Simulation summary

Within r2SCAN meta-GGA, Y2CuGa (P21/m) is found to have a N(E_F) of 0.57 per eV per atom.

Within r²SCAN+U, Bi12FeO20 (I222) is found to have a net magnetization of 0.088 T.

C12H12AgN3O3S (P-1) was studied in r²SCAN+rVV10, where its E above hull equals 352 meV atom⁻¹, its cohesive energy of the solid equals 4.75 eV per atom and its density equals 1.98 g/cm³.

(NH4)2PO2NH2S (P-1) was studied in r²SCAN+rVV10, where its m_h* (6° from a) equals 3.3 m_e, its m_h* at 21° from [111] equals 6.4 m_e and its m_h* at 16° from [01−1] equals 22 m_e.